First-principles data

| formula | space group | system | functional | ionization potential [eV] |
|---|---|---|---|---|
| GaBiO3 | Pmc21, #26 | (010) face, 5.9 Å thick film | HISS | 6.20 |
| Al5PAsSb3 | R3m | (11-20) surface, 8.4 Å film | DFT (LDA) | 5.12 |
| SrReO3 | C2/m | (110) surface, 15.6 Å film | DFT-HSE06 | 4.07 |
| SnGeS3 | P21/c, #14 | 2D slab, 1-layer-thick film | rev-vdW-DF2 | 5.82 |